## MnCr<sub>4</sub>V<sub>3</sub> (P4/mmm, tetragonal)
DFT (r2SCAN) results
⟨V<sub>Bader</sub>⟩(V): 11.6 Å³
⟨V<sub>Bader</sub>⟩(Cr): 13.8 Å³
⟨V<sub>Bader</sub>⟩(Mn): 13.7 Å³

## Sc4PdAgGa2 (R-3m)
DFT (r2SCAN) results
⟨V<sub>Bader</sub>⟩(Sc): 11.8 Å³
⟨V<sub>Bader</sub>⟩(Pd): 26.9 Å³
⟨V<sub>Bader</sub>⟩(Ag): 25.6 Å³
⟨V<sub>Bader</sub>⟩(Ga): 25.8 Å³

## MgTiRhPd (F-43m)
DFT (r2SCAN) results
⟨V<sub>Bader</sub>⟩(Mg): 5.1 Å³
⟨V<sub>Bader</sub>⟩(Ti): 9.9 Å³
⟨V<sub>Bader</sub>⟩(Rh): 23.2 Å³
⟨V<sub>Bader</sub>⟩(Pd): 21.9 Å³

## ZnInAlTe4 (I-4)
r2SCAN+rVV10 results
⟨V<sub>Bader</sub>⟩(Zn): 17.2 Å³
⟨V<sub>Bader</sub>⟩(In): 24.1 Å³
⟨V<sub>Bader</sub>⟩(Al): 8.6 Å³
⟨V<sub>Bader</sub>⟩(Te): 43.2 Å³

## FeCaOS (P6<sub>3</sub>mc, hexagonal)
DFT (r2SCAN) results
⟨V<sub>Bader</sub>⟩(Ca): 12.6 Å³
⟨V<sub>Bader</sub>⟩(Fe): 12.6 Å³
⟨V<sub>Bader</sub>⟩(O): 16.8 Å³
⟨V<sub>Bader</sub>⟩(S): 26.0 Å³

## Ni<sub>2</sub>Y<sub>5</sub>As (I4/mcm, tetragonal)
DFT (r2SCAN) results
⟨V<sub>Bader</sub>⟩(Y): 18.6 Å³
⟨V<sub>Bader</sub>⟩(Ni): 27.4 Å³
⟨V<sub>Bader</sub>⟩(As): 35.0 Å³

## SnTl<sub>4</sub>S<sub>3</sub> (P4/ncc, tetragonal)
r2SCAN+rVV10 results
⟨V<sub>Bader</sub>⟩(Tl): 28.4 Å³
⟨V<sub>Bader</sub>⟩(Sn): 23.7 Å³
⟨V<sub>Bader</sub>⟩(S): 26.6 Å³

## Co<sub>2</sub>CeRbCl<sub>8</sub> (R-3, rhombohedral)
r2SCAN+U+rVV10 results
⟨V<sub>Bader</sub>⟩(Rb): 29.8 Å³
⟨V<sub>Bader</sub>⟩(Ce): 20.1 Å³
⟨V<sub>Bader</sub>⟩(Co): 12.9 Å³
⟨V<sub>Bader</sub>⟩(Cl): 31.5 Å³

## HfTl<sub>2</sub>Br<sub>2</sub>Cl<sub>4</sub> (C2/m, monoclinic)
r2SCAN+rVV10 results
⟨V<sub>Bader</sub>⟩(Tl): 30.9 Å³
⟨V<sub>Bader</sub>⟩(Hf): 11.6 Å³
⟨V<sub>Bader</sub>⟩(Br): 33.5 Å³
⟨V<sub>Bader</sub>⟩(Cl): 29.1 Å³

## Sn<sub>4</sub>Zn<sub>4</sub>Sr<sub>3</sub> (Immm, orthorhombic)
DFT (r2SCAN) results
⟨V<sub>Bader</sub>⟩(Sr): 21.0 Å³
⟨V<sub>Bader</sub>⟩(Zn): 22.0 Å³
⟨V<sub>Bader</sub>⟩(Sn): 35.0 Å³

## Pd2RhGe (Fmmm)
DFT (r2SCAN) results
⟨V<sub>Bader</sub>⟩(Pd): 15.3 Å³
⟨V<sub>Bader</sub>⟩(Rh): 15.2 Å³
⟨V<sub>Bader</sub>⟩(Ge): 12.4 Å³

## K<sub>8</sub>(H<sub>6</sub>TeO<sub>6</sub>)(P<sub>8</sub>O<sub>24</sub>)·2H<sub>2</sub>O (P-1, triclinic)
DFT (r2SCAN) results
⟨V<sub>Bader</sub>⟩(K): 20.1 Å³
⟨V<sub>Bader</sub>⟩(H): 1.8 Å³
⟨V<sub>Bader</sub>⟩(P): 3.0 Å³
⟨V<sub>Bader</sub>⟩(Te): 8.5 Å³
⟨V<sub>Bader</sub>⟩(O): 17.6 Å³